Simulation summary

- Nb3AsP2 (P-6m2): r²SCAN+SOC density of states N(E) averaged over approximately EF ± 0.2 eV 0.219 states/eV per atom
- MgLa2HfO6 (R-3): DD-r²SCANH calculated lowest direct band-gap energy E_dir 7.294 eV
- Ba2Ag (P-3m1): PET-OMAD-S (machine-learned potential) wavenumber of the lowest-lying optical phonon at the Brillouin zone centre (negative if imaginary) 73.50 cm^-1
- Sc2Ag3 (I4/mmm), at 5 GPa: r2SCAN a-axis lattice constant 3.441 Å, unit-cell edge length c 15.42 Å, ρ 7.525 g/cm³, average nearest-neighbor distance ⟨dNN⟩ 2.863 Å, minimum first-shell coordination distance d_min of Sc 2.851 Å, longest Sc–neighbour distance in the first coordination sphere 3.441 Å